First-principles data

Compound, Method, Remark, Thermochemical threshold at 0 K [eV]
the gas-phase ion-pair formation e⁻ + Sc(NH2)(NEtMe)2 → Sc(NEtMe)2⁺ (rearranged) + NH2⁻ + e⁻, r2SCAN-D4//ωB97X-D3(BJ), not checked against measurements, 8.38
gas-phase dissociative ionization e⁻ + NbCl4(NHMe) → NbCl3(NHMe) + Cl⁺ + 2 e⁻, CCSD(T)//ωB97X-D3(BJ), not checked against measurements; some of this molecule's thresholds have a large triples correction, 15.98